Calculated properties

| Compound | Symmetry | Case | Functional | Remark | Result |
|---|---|---|---|---|---|
| H-atom loss on electron ionization of gaseous BH₂(CO) (products: BH(CO)⁺ + H + 2 e⁻) | - | - | PBE0-D3(BJ)//ωB97X-D3(BJ) | not checked against measurements | thermodynamic threshold (T = 0 K) 13.09 eV |
| otherwise hydrogen-covered silicon (110) face | - | band of the Si-H stretch of SiH bonded to Ge (one mode per cell) at the reacting site after the step SiH2Cl* → SiH* + HCl(g) (at two bonded surface atoms (Ge-SiH2Cl and Ge-H)), supercell cross-section 1.3 nm² | DFT (PBEsol) | the product may have lower forms | harmonic frequency 1933 cm⁻¹ |
| amorphous SiO₂ with 4.1 OH/nm² | - | tris(acetylacetonato)ruthenium adsorbed on a full inhibitor layer of (dimethylamino)trimethylsilane (bound by SiMe3(NMe2) + H* → SiC3H9* + C2H7N; 2.8 per nm²), less one molecule per cell,, simulation cell cross-section 1.45 nm² | transition-state theory on optB88-vdW//r2SCAN+rVV10 | not checked against measurements; crowded by its periodic images; one patch of a glass that a learned potential made; the slab has a lower form; with estimated vibrations | activation energy of non-dissociative desorption at 250 °C (Arrhenius) 1.07 eV; log10 k_des (k_des in s⁻¹) for desorption of the intact molecule at 150 °C 6.5; log10 k_des (k_des in s⁻¹) for desorption of the intact molecule at 250 °C 9.0; log10 k_des (k_des in s⁻¹) for desorption of the intact molecule at 350 °C 10.6 |
| gas-phase dissociative electron attachment e⁻ + iPr-fmd → CH3CHNCHNCH(CH3)2 + CH3⁻ | - | parent molecule: the neutral radical of the N,N'-diisopropylformamidinato ligand | PBE0-D3(BJ)//ωB97X-D3(BJ) | not checked against measurements | thermodynamic threshold (T = 0 K) 1.30 eV |
| SiH2 adsorbed on Mo(321) | - | - | RPBE//rev-vdW-DF2 | the same calculation in rev-vdW-DF2 missed its lab check; some starts fell apart, so it may be short-lived | E_form using SiH₄ gas and H₂ gas as references -1.69 eV |
| cyclopentadienyl adlayer on Al-terminated Al₃Ti(110) | - | cell cross-section 1.4 nm^2 | r2SCAN+rVV10//rev-vdW-DF2 | not checked against measurements; lies above a mixture of thinner and denser layers in rev-vdW-DF2 | E_f per adsorbate at 5.0 nm⁻² (average, referenced to CH₄(g) and H₂(g)) 6.65 eV |
| low-density a-InGaZnO₄ (ρ = 5.24 g/cm³) | - | In atom (with a share of the trapped electrons; neighbours O at 2.04, 2.13 and 2.22 Å; nearest metal In at 2.78 Å; 2.87 Å from the defect) at interstitial H (charge -1; as a hydroxyl; nearest metals Zn at 2.3 Å, Zn at 2.6 Å, In at 2.9 Å, In at 3.0 Å and In at 3.3 Å) | r2SCAN meta-GGA | a learned potential made the glass; metals trap two of the electrons, and in HSE06 such forms are almost never as stable as charge +1 | number of s electrons gained within the atom's sphere on introducing the defect 0.14 |
| tungsten disilicide (WSi₂) | - | (2 1 1̄) face, C11b structure, unreconstructed, vicinal to (110), lowest-energy edge termination in PBEsol at midway chemical potentials, whose least coordinated atom is Si with 5 neighbours, stoichiometric | r2SCAN+rVV10 on rescaled PBEsol geometries | not checked against measurements | E_surf 2.75 J/m2 |
| bare tungsten(110) | - | tricarbonyl(trimethylenemethane)ruthenium adsorbed on a full inhibitor layer of 3-hexyne (bound by hexyne → C6H9* + ½ H2; 3.4 per nm²), less one molecule per cell,, lateral cell area 1.48 nm², under 10 Pa of gas | transition-state theory on r2SCAN+rVV10 | not checked against measurements; with estimated vibrations | lg θeq for molecular adsorption at 250 °C, with no reactions considered -3.7 |
| monoclinic molybdenum oxytetrafluoride (MoOF₄) | P2₁/c | - | rev-vdW-DF2 | not checked against measurements; has imaginary modes | formation enthalpy at 298 K in the harmonic approximation, referenced to solid Mo, O₂ gas at 1 bar and F₂ gas at 1 bar -2.498 eV/atom |
| wurtzite-type Al₀.₆₇Sc₀.₃₃N with lanthanum substituted on 8.33% of the cation sites | - | (0001) layer biaxially strained by -1%, one Al₂₈Sc₁₆La₄N₄₈ quasirandom cell, no configurational averaging | r2SCAN+rVV10 | - | average Born effective charge of N perpendicular to the c axis -2.90 e; average Born effective charge of N along the c axis -3.01 e |
| cubic aluminum (Al) | Fm3̄m | Mg_Al at the ISF on the (111) plane, ΔE = E(site) − E(bulk site) | RPBE on rescaled r2SCAN geometries (VASP) | not checked against measurements | site energy at 1.2 Å from the fault center (hexagonal stacking) -0.021 eV; site energy at 3.5 Å from the fault center (cubic stacking) -0.015 eV |
| hexagonal AlTi₄N₃ | P6₃/mmc | DFT-r2SCAN optimised crystal structure | LAK + Boltzmann transport with a constant relaxation time | the same calculation in r2SCAN missed its lab check on Hall coefficients for a constant mean free path; a component's sign depends on the scattering that is assumed | 295 K ordinary Hall coeff. (low field, B along a, − for electrons, + for holes) -21.0 ×10⁻¹⁰ m³/C; ordinary part of the weak-field Hall coefficient at 295 K for H//c (RH < 0 if electron-like) -30.0 ×10⁻¹⁰ m³/C; low-field ordinary Hall constant at 295 K, averaged over field directions (positive if hole-like) -24.0 ×10⁻¹⁰ m³/C |
| zinc-blende GaSb | F-43m | interstitial H | DD-RSH-CAM | an unsure finite-size correction; spin-orbit coupling matters here, and is left out; this method missed its lab check | E(+1/−1) - E_VBM 0.38 eV; E_CBM - E(+1/−1) 0.63 eV |
| (3 3 10) symmetric tilt grain boundary with tilt axis [11̄0] in C11b MoSi₂ | - | - | DFT (PBEsol) | not checked against measurements | interfacial energy of the grain boundary 2.200 J/m2 |
| hexagonal IrAl₃ | P6₃/mmc | - | r2SCAN+rVV10//rev-vdW-DF2 | not checked against measurements | ΔfG at T = 200 °C within the harmonic approximation -0.706 eV/atom; ΔfG at T = 300 °C within the harmonic approximation -0.703 eV/atom; ΔfG at T = 400 °C within the harmonic approximation -0.700 eV/atom |
| aqueous cleavage of the Sb-O bond of Sb(OH)2-OSb(OH)2 (a cluster model of the native oxide of a III-V compound of Sb) by HF with H3O⁺ | - | 3 extra explicit H2O, [preassociated etchant] = 1 M, associative mechanism | ωB97M-V/SMD//B3LYP-D4 | this method missed its lab check; the change with temperature is unreliable; rough, as its top isn't a saddle | overall free-energy barrier ΔG‡ (80 °C, largest climb from the reactants or any earlier minimum) 28.5 kJ mol⁻¹; log10 of the Eyring rate constant per bond (s⁻¹) at 80 °C and 1 M preassociated etchant 8.6 |
| Ru | P63/mmc | interstitial C at the basal ⟨a⟩ edge dislocation, Burgers vector 1/3⟨11-20⟩, line along ⟨1-100⟩, glide plane (0001), one defect per 9.3 Å of line | r2SCAN on PBEsol geometries | this method missed its lab check in other metals | defect–dislocation interaction energy, with attraction counted as positive 1.81 eV |
| wurtzite Al₀.₇₅Sc₀.₂₅N with 4.17% Zn and 4.17% Zr on the cation sublattice | - | cell and ions relaxed to zero stress, one Al₃₂Sc₁₂Zr₂Zn₂N₄₈ SQS cell, single ferroelectric domain | HSE06 hybrid DFT | not checked against measurements | piezoelectric stress coefficient e33 2.38 C/m2; piezoelectric stress coefficient e31 -0.70 C/m2; piezoelectric stress coefficient e15 -0.28 C/m2; piezoelectric modulus e31,f of a laterally clamped film -2.06 C/m2 |
| Te-doped 4H-SiC (P6₃mc, 1.3×10²¹ cm⁻³, 2.78% of C sites substituted) | - | periodic array of neutral dopants, site beside 4 Si (hexagonal), at the undoped r2SCAN lattice, site symmetry m, no spin-orbit coupling | LAK on r2SCAN geometries | not checked against measurements; another form is close in energy, and other methods may prefer it; the conduction band edge is ill-defined | doping-induced shift of the lowest level of the split conduction band edge -0.943 eV; Bloch spectral weight of the lowest-lying level of the split CB edge 28 %; E(2nd-lowest split CBM level, doped) − E_CBM(undoped) -0.110 eV; unfolding weight of the second CBM sublevel in order of increasing energy 51 %; energy shift upon doping of the third-lowest level of the split conduction band minimum 0.317 eV; spectral weight of the third-lowest level into which the conduction band edge splits 10 % |
| AlClF₂* → AlClF* + F* on Al/Rh-terminated RhAl(110) | - | - | rev-vdW-DF2 | - | r(Al···F) of the scissile bond in the transition structure 3.02 Å; absolute value of the transition-state imaginary frequency, frozen slab 78 cm⁻¹; q_ads(TS), net Bader charge -0.56 e; ΔZPE‡ (forward) -0.02 eV |
| 4H-silicon carbide | - | C vacancy (V_C), k-type C site, M = 1 μB (q = +1), M = 0 μB (q = 0), metastable structure at q = 0 | r2SCAN meta-GGA | a lower electronic state was found; such barriers missed their lab check, and real ones can be far lower | classical electron capture barrier at charge +1 from the configuration coordinate diagram 0.18 eV; Marcus barrier for electron capture in charge state +1 0.10 eV; non-radiative hole-capture barrier by Marcus theory, starting from charge state 0 0.25 eV |
| alpha-Al2O3 | R-3c | interstitial C, net spin 0 μB at charge +4 and 1 μB at charge +3, in a metastable form at charge +4 | HSE06 hybrid DFT | the same atoms are lower as another defect; an unsure charge correction; such values missed their lab check | lattice relaxation energy in charge state +4, starting from the relaxed structure of charge state +3 2.08 eV; Huang–Rhys factor S for relaxation in charge state +4 from the geometry of charge state +3 28; effective vibrational energy ħΩ of the charge +4 state along the +4/+3 configuration coordinate 69 meV; lattice relaxation energy in charge state +3, starting from the relaxed structure of charge state +4 2.34 eV; Huang–Rhys factor S for relaxation in charge state +3 from the geometry of charge state +4 29; effective vibrational energy ħΩ of the charge +3 state along the +4/+3 configuration coordinate 78 meV |
| bare monoclinic ZrO2(-111) | - | Cl atom (bonded to 2 Zr of the surface) of reacted AlCl3 (split into AlCl2 (on O and Zr) and Cl (on Zr)), coverage 0.75 per nm² | r2SCAN on r2SCAN+rVV10 geometries | other products may be lower | ground-state Bader charge of Cl -0.72 e; Cl Bader charge (core-hole state, incl. hole charge) 0.01 e; extra electrons in the adsorbate's Bader volumes with the core hole relative to the ground state (overestimate of charge transfer) 0.24 |